Simulation summary

| crystal | symmetry | system | theory | remark | result | experimental value |
|---|---|---|---|---|---|---|
| Zr2N2Te | P63/mmc | +1% biaxial strain in the (0001) plane | rev-vdW-DF2 | - | electronic DOS in a window of about ±0.2 eV centered on the Fermi energy 0.109 states/eV per atom | - |
| Sc6In4GaSn | I4/mmm, no. 139 | - | r2SCAN meta-GGA | - | calculated density 5.847 g/cm^3; average nearest-neighbor distance 3.082 angstrom; lattice parameter a 4.523 angstrom; c-axis length 25.47 angstrom; mean bond length at the Ga site for 12-fold coordination 3.088 angstrom; mean bond length at the Sn site for 12-fold coordination 3.088 angstrom | - |
| HfV3P2 | I4mm | - | HSE06 hybrid DFT | - | electronic DOS in a window of about ±0.2 eV centered on the Fermi energy 0.473 states/eV per atom | - |
| ordered InSb0.5P0.5 | P-4m2, no. 115 | - | PET-MAD-S 1.6+D3(BJ) (machine-learned potential) | without LO-TO splitting | highest optical phonon frequency at Γ 286 1/cm | - |
| Ba2CaNbS6 | C2/m | - | DFT (PBEsol) | - | Debye temperature ΘD from the average sound velocity 229.0 K | - |
| MnGaGe | P4/nmm, no. 129 | - | DFT (PBEsol) | - | net spin moment 0.6 Bohr magnetons per atom | saturation moment per atom = 0.553 μB (Cu2Sb type) |
| BeCdO2 | I-42d | at 4.5 GPa | PET-MAD-S 1.6 (machine-learned potential) | - | average volume per atom 10 Å3/atom | - |
| Hf2PtSe4Te2 | P3m1, no. 156 | - | rVV10 | - | computed electronic band gap 0.0 eV | - |
| NbTiN | P4/nmm, no. 129 | - | r²SCAN+SOC | - | formation energy per atom -1.0 eV per atom | - |
| ordered Mg0.4Zn0.4Cd0.2O | Cm, no. 8 | - | DD-PBE0 | - | computed electronic band gap 3.4 eV | - |
| ScCoNiB2 | I-4m2, no. 119 | - | SevenNet-0 (machine-learned potential) | without LO-TO splitting | highest optical phonon frequency at Γ 468 1/cm | - |
| Cd2SnPbAs4 | I-42m, no. 121 | - | PET-MAD-S 1.6 (machine-learned potential) | metallic, and in good metals electrons carry most of the heat; the lattice part leaves out scattering by electrons, so may be too high | lowest optical phonon frequency at Γ (imaginary shown as negative) 42.72 1/cm; orientation-averaged phonon thermal conductivity at 300 K 9.635 W/m·K; κL perpendicular to c at 300 K 10.01 W/m·K; κph ∥ c at 300 K 8.890 W/m·K; κl,avg (300 K, no isotope scattering) 9.781 W/m·K | - |
| ordered Si0.5Sn0.5 | P-6m2, no. 187 | under 2 GPa pressure | r2SCAN meta-GGA | - | volume change -2.905 % | - |
| CuSi2P3 | Imm2, no. 44 | under 9 GPa pressure | PET-OMAD-S (machine-learned potential) | - | orientation-averaged phonon thermal conductivity at 300 K 20.10 W/m·K; κl,avg (300 K, no isotope scattering) 20.38 W/m·K | - |
| BaPdNiSi | R3m | - | MACE-MPA-0 (machine-learned potential) | - | single-crystal elastic constant C44 14.87 GPa; ν_VRH 0.331; longitudinal sound velocity vl (polycrystalline) 3.955 km s⁻¹; S-wave velocity of the polycrystalline material 1.988 km s⁻¹; Debye temperature ΘD from the average sound velocity 237.3 K | - |
| ordered Cd0.25Zn0.75Se0.75Te0.25 | R3m, no. 160 | - | DFT-LDA | - | computed lowest direct band-gap energy E_dir 0.722 eV | - |
| ScNi2Si2 | I4/mmm, no. 139 | - | DFT-LDA | - | electronic DOS in a window of about ±0.2 eV centered on the Fermi energy 0.692 states/eV per atom | - |
| Mg2Ir3Sb | P-3m1 | - | DFT (PBEsol) | - | formation energy per atom -0.3 eV per atom | - |
| LiCdInSe3 | Cm, no. 8 | (001) in-plane biaxial strain of +2.4% | M05-2X | - | computed lowest direct band-gap energy E_dir 4.191 eV | - |
| SrCuGe2 | R-3m, no. 166 | - | HSE06 hybrid DFT | - | electronic DOS in a window of about ±0.2 eV centered on the Fermi energy 0.253 states/eV per atom; mean carrier speed at the Fermi energy 8.402 10⁵ m/s | - |
| LaRuNi | Imma, no. 74 | - | r²SCAN+SOC | - | electronic DOS in a window of about ±0.2 eV centered on the Fermi energy 0.730 states/eV per atom | - |
| A15 V3Sn | Pm-3n | -0.5% uniaxial strain along [110] | HSE06 hybrid DFT | - | electronic DOS in a window of about ±0.2 eV centered on the Fermi energy 0.808 states/eV per atom; energy difference ΔE with respect to the unstrained lattice -0.034 meV/atom; axial stress under uniaxial loading (tensile positive) 0.034 GPa | - |
| TiAs | P63/mmc | +4.5% uniaxial strain along [11-20], other dimensions held | LAK | - | electronic DOS in a window of about ±0.2 eV centered on the Fermi energy 0.517 states/eV per atom; energy difference ΔE with respect to the unstrained lattice 21.79 meV/atom; axial stress under uniaxial loading (tensile positive) 7.712 GPa | - |
| Hf3PtZn2 | P-3m1 | - | r2SCAN meta-GGA | - | calculated density 13.31 g/cm^3; average nearest-neighbor distance 2.813 angstrom; lattice parameter a 4.680 angstrom; c-axis length 5.667 angstrom; mean first-shell distance at the Hf site 3.004 angstrom | - |